GaAl3N4 (space group Pmn21) was studied in DFT (r2SCAN), where its volume equals 10.7 Å³ per atom. CrIrF₆ (space group R-3) was studied in r2SCAN+U, where its largest atomic moment equals 2.43 μB, its magnetisation equals 0.37 T and its lead of parallel spins over the best other order equals 2 meV per magnetic atom. PdPt₄S₅ (space group P4₂/mmc) was studied in hybrid DFT (HSE06), where its theoretical least direct gap equals 1.38 eV. La₂Si₂As₂P₃H (space group P2₁) was studied in DFT (PBEsol), where its density equals 4.69 g/cm³ and its energy above competing phases equals 7 meV/atom.